| formula | symmetry | functional | remark | result |
|---|---|---|---|---|
| lautite (CuAsS) | Pnma, No. 62 | HSE06 + SOC | - | S_undoped(300 K) -206 μV K⁻¹; S_undoped(600 K) -124 μV K⁻¹; S_undoped(900 K) -99 μV K⁻¹ |
| DyMoB4 | Pbam | r2SCAN + SOC | The undoped crystal's own electrons and holes change the coefficient by 10 μV/K or more up to 10¹⁸ per cm³ at 300 K, up to 10¹⁹ at 600 K and up to 10²⁰ at 900 K, and the second set's often at heavier doping and lower temperature too. Those values, of which some even have their sign reversed, hang on the gap, and on giving electrons and holes the same relaxation time. r2SCAN usually makes a gap too narrow. In the DFT code and without spin-orbit coupling, HSE06 gives these bands a gap of 0.49 eV | Seebeck coefficient S_c of the undoped material at 300 K 235 μV K⁻¹; Seebeck coefficient S_c of the undoped material at 600 K 149 μV K⁻¹; Seebeck coefficient S_c of the undoped material at 900 K 101 μV K⁻¹ |